HfGe2 [Cmcm], neutral B interstitial, 30-atom cell
functional: PBEsol
largest host-atom relaxation distance: 0.313 Å

Ga6Te2Se3S, freestanding sheet
functional: rSCAN
EA: 4.0 eV

Si7Ge2C2Sn3 [Cm]
functional: PBE
mean atomic volume: 20 Å3/atom

BiCa4SbO [Cmcm]
functional: SevenNet-0 (machine-learned potential)
mean atomic volume: 27 Å3/atom

BeZn2S2Te [Imm2], neutral Te vacancy, 30-atom cell
functional: HSE06@PBE
calculated widest band gap in the vicinity of the Fermi level: 2.561 eV
calculated occupied-unoccupied gap: 2.561 eV

PtSSe [P21/m], sheet, 3 layers
functional: PBE+D3(BJ)
cleavage energy: 0.6 J/m2

MnNa5O4 [Pmn21], nitrogen replacing oxygen (NO) (site 1 of 3), 6.25% N
functional: PBE
total spin moment per cell: 15 Bohr magnetons
maximum local spin moment: 2.783 Bohr magnetons

Sn2HfSiO8 [Cmmm], phosphorus replacing oxygen (PO) (next to 1 Si), 1 in 16
functional: PBEsol
total spin moment per cell: 0.999 Bohr magnetons
maximum local spin moment: 0.365 Bohr magnetons